formula & space group & case & method & remark & result \\
\hline
Nb$_{3}$Zn & Pmm2 & - & SevenNet-l3i5 (machine-learned potential) & - & ΔH$_{f}$ 0.12 eV per atom \\
Na2NiO2F & P-3m1 & - & r2SCAN & - & max. atomic spin moment m$_{s}$ 1.040 μB \\
Pb$_{3}$Zr$_{2}$TiO$_{9}$ & Amm2 & -1.5% biaxial strain in the (100) plane & MACE-MPA-0 (machine-learned potential) & - & E$_{strained}$ − E$_{unstrained}$ 3.611 meV atom⁻¹; mean in-plane stress σ$_{∥}$ (positive = tensile) -2.830 GPa \\
LuIn$_{3}$ & Pm-3m & on the lattice of LaIn3 & PBE & doubtful & density of states within about 0.2 eV of the Fermi energy 0.418 states/eV per atom; average electron speed at the Fermi level 7.984 10⁵ m/s \\